Crystal & Symmetry & System & Theory & Remark & Result \\
\hline
β-Si3N4 & P63/m & B-vacancy pair (B_Si–V_N), charge +1, spin 1/2, on the N site with 3 Si at a mean 1.73 Å, about Cs symmetry, nucleus: N with 3 Si at 1.70 to 1.75 Å, 1.7 Å from the atom with the most spin, mean of 2 alike & PBEsol on HSE06 geometries & this charge is never the stable one & a_iso(¹⁴N) 6.03 MHz; nitrogen-14 anisotropic hyperfine parameter (A∥ − a)/2 1.91 MHz; ¹⁴N NQCC -2.12 MHz; Voronoi spin population of the atom 0.037 electrons \\
a-InZnO (In:Zn = 2:1) & - & O atom (bonded to 1 In and 3 Zn at 1.87 to 2.31 Å), non-defective cell, melt-quench realization 1 & LAK on r2SCAN geometries & such values missed their lab check; a learned potential made the glass & ¹⁷O quadrupole coupling constant (C_Q) 2.39 MHz \\